Calculated properties

formula & symmetry & system & method & remark & result \\
\hline
dissociative electron capture by gaseous ZrF$_{3}$(NH$_{2}$) to form the ZrF$_{3}$⁻ anion and neutral NH$_{2}$ & - & - & CCSD(T)//ωB97X-D3(BJ) & not checked against measurements & thermodynamic threshold (T = 0 K) 3.25 eV \\
InP & F-43m & under a constant hydrostatic pressure of 4 GPa, in tension along [100], other stresses relaxed, stress and strain counted from the hydrostatic state & r²SCAN & - & [010] lateral strain at a longitudinal tensile strain of 15% -4.8 %; [010] lateral strain at a longitudinal tensile strain of 17.5% -5.4 %; [010] lateral strain at a longitudinal tensile strain of 20% -6.0 %; [010] lateral strain at a longitudinal tensile strain of 22.5% -6.5 %; [010] lateral strain at a longitudinal tensile strain of 25% -6.9 % \\
amorphous Ga-Zn-O with Ga:Zn = 1:2 & - & Zn atom (neighbours O at 1.96, 2.08 and 2.08 Å; nearest metal Zn at 2.75 Å; 1.72 Å from the defect) with the most spin in its sphere at an O vacancy (charge +1; the missing O was bonded to 1 Ga and 2 Zn; nearest metals Zn at 1.7 Å, Ga at 1.9 Å, Zn at 2.5 Å, Zn at 3.4 Å and Zn at 3.4 Å) & r²SCAN & not checked against measurements; a learned potential made the glass; the isotropic part lacks core polarization; this form is never the stable one in HSE06 & Fermi contact term a$_{iso}$ for ⁶⁷Zn 339 MHz; zinc-67 principal hyperfine parameter A of smallest magnitude 329 MHz; ⁶⁷Zn hyperfine principal value (intermediate in magnitude) 330 MHz; ⁶⁷Zn hyperfine tensor eigenvalue of greatest magnitude 358 MHz \\
gaseous InF & - & name: indium monofluoride & binary-encounter-Bethe (BEB) theory on Hartree-Fock orbitals with an ωB97M-V threshold & not checked against measurements & electron-impact total ionization cross section (TICS) at 100 eV 4.88 Å²; electron-impact total ionization cross section (TICS) at 200 eV 4.32 Å²; electron-impact total ionization cross section (TICS) at 500 eV 2.84 Å²; electron-impact total ionization cross section (TICS) at 1000 eV 1.81 Å² \\
magnesium-doped Hf$_{0.5}$Zr$_{0.5}$O$_{2}$ in the polar Pca2_1 phase, Mg on 6.25% of cation sites with compensating V_O on 3.12% of O sites & - & (001) layer biaxially strained by +2%, one Hf$_{15}$Zr$_{15}$Mg$_{2}$O$_{62}$ quasirandom cell, no configurational averaging & r²SCAN+rVV10 & not checked against measurements & unit-cell edge length a 5.324 Å; lattice parameter b 5.146 Å; c-axis length 5.020 Å \\
zirconium–bismuth neutral-atom pair in isolation & - & lowest-energy state found, classical scattering from the repulsive branch, Bi incident on Zr at rest, as a function of laboratory energy & scalar-relativistic r²SCAN & not checked against measurements & nuclear stopping cross section at 329 eV 824 eV Å²; nuclear stopping cross section at 987 eV 1560 eV Å²; nuclear stopping cross section at 3291 eV 2930 eV Å²; nuclear stopping cross section at 9873 eV 4840 eV Å² \\
aluminum-doped tetragonal HfO$_{2}$ (space group P42/nmc) with Al on 6.25% of its cation sites and compensating vacancies on 1.56% of its O sites & - & coherent with the (001) plane of the polar phase at -2% biaxial strain, in its own most stable orientation, one SQS supercell (Hf$_{30}$Al$_{2}$O$_{63}$) & HSE06 on r²SCAN+rVV10 geometries & not checked against measurements; the tetragonal cell is distorted, and is tetragonal only on average & theoretical bandgap (counting any defect levels) 5.84 eV \\
3C-silicon carbide & - & B substitutional on C ($\mathrm{B_{C}}$), 3C polytype, charge 0, spin 1/2, about C1 symmetry, nucleus: Si with 3 C at 1.87 to 1.88 Å and 1 B at 2.02 Å, 2.02 Å from the atom with the most spin & r²SCAN on HSE06 geometries & the isotropic part lacks core polarization & ²⁹Si Fermi contact term -44.1 MHz; ²⁹Si anisotropic HFCC A$_{aniso}$ (A∥ = A$_{iso}$ + 2A_aniso) -22.3 MHz \\
first transition state in the aqueous cleavage of the Si-O bond of Si(CH3)(OH)2-OSiH3 (a cluster model of a low-k organosilicate) by OH⁻ & - & 3 further explicit waters, etchant at 1 mol/L, associative path; at this point: Si-O forms & ωB97M-V/SMD//B3LYP-D4 & - & Si-O Wiberg bond order (bond to the leaving group) 0.62; intrinsic atomic orbital partial charge on the central silicon atom 1.78 e; charge of the departing O atom in the intrinsic atomic orbital basis -1.03 e; Wiberg bond index of the forming Si–O bond 0.23 \\
β-Si3N4(0001) with 6.0 OH and 6.0 NH per nm² & - & reaction [C4H12NSi]* + Ru(tmm)(CO)3 → [C4H12NSi]Ru(tmm)(CO)2* + CO (Ru(tmm)(CO)3 = tricarbonyl(trimethylenemethane)ruthenium) at a full inhibitor layer of bis(dimethylamino)dimethylsilane (bound by SiMe2(NMe2)2 + H* → SiC4H12N* + C2H7N; 2.0 per nm²), less one molecule per cell,, 1.50 nm² cell & r²SCAN+rVV10 & an unconfirmed saddle; the slab has a lower form & Bader charge on the reacting N atom in the transition state -1.45 e; Bader charge on the reacting Ru atom in the transition state 0.87 e; Bader charge on the reacting C atom in the transition state 1.10 e \\
beryllium–carbon neutral-atom pair in isolation & - & lowest electronic state identified & scalar-relativistic r²SCAN & - & HOMO energy at 0.6 Å -9.63 eV; HOMO energy at 0.7 Å -8.56 eV; HOMO energy at 0.8 Å -7.49 eV; HOMO energy at 0.9 Å -6.65 eV; HOMO energy at 1 Å -6.08 eV; HOMO energy at 1.1 Å -5.02 eV \\
chlorine interstitial defect in a-In-Ga-O, In/Ga = 2/1 & - & site with chloride when q = -1, Cl–In bond lengths 2.51 and 2.53 Å, n-type limit with E$_{F}$ at the CBM, vs. 1/2 Cl$_{2}$ & r²SCAN & a learned potential made the glass; not checked against measurements; one site in one model & formation energy in charge state -1 0.12 eV \\
InGaZnO$_{4}$:W (R3m, 25% substitution on the In site, [W] = 3.1×10²¹ cm⁻³) & - & Ga and Zn on separate crystal planes, periodically arranged neutral dopants, cell fixed to the undoped r2SCAN one, spin-orbit interaction omitted & r²SCAN & not checked against measurements; dopant states pin the Fermi level, so the carrier count is an estimate & net magnetic moment per dopant 2.79 Bohr magnetons; spin magnetic moment at the W site 2.12 Bohr magnetons; mag. moment on the atoms bonded to W 0.04 Bohr magnetons \\
elementary step CH$_{3}$NCCH* → CH$_{2}$NCCH* + H* at the Al/Co-terminated (110) surface of CoAl & - & - & harmonic transition-state theory on r²SCAN+rVV10//rev-vdW-DF2 & the same calculation in rev-vdW-DF2 missed its lab check on barriers; the slab's lower magnetic state isn't used & log10(k$_{f}$/s⁻¹) at 200 °C 7.2; log10(k$_{f}$/s⁻¹) at 300 °C 8.2; log10(k$_{f}$/s⁻¹) at 400 °C 9.0; log10 k$_{b}$ (s⁻¹ per site, unit coverages) at 300 °C 4.3 \\
the aqueous conversion of [Hf(C2H4NO2)(OH)3(H2O)2] (pentagonal bipyramidal, singlet, ligand bound by 1 O on N and 1 carbonyl O, protonated at amide N) to [Hf(C2H4NO2)(OH)3(H2O)] (octahedral, singlet, ligand bound by 1 O on N and 1 carbonyl O, protonated at amide N) & - & balanced by liquid water; ligand, in any protonation state: acetohydroxamate & ωB97M-V/SMD//B3LYP-D4 with 12 explicit outer waters and a learned potential's vibrations & not checked against measurements; unsure by about 10 kJ/mol & ΔG° at 25 °C 9.0 kJ mol⁻¹ \\
a regular Si-Si bond near the interface of Si4O5N2 on Si(001) & - & 1.0 Å into the Si from interface 1, total charge 0, reaction: Si-Si + H2O → Si-OH + H-Si & HISS & one path at one site in one model; not checked against measurements & formation energy of the initial state from the neutral site and gas-phase H$_{2}$O -0.25 eV; TS energy referenced to the separated reactants, neutral site and gas-phase H$_{2}$O 2.07 eV; final-state energy relative to the isolated neutral site and gas-phase H$_{2}$O 0.00 eV \\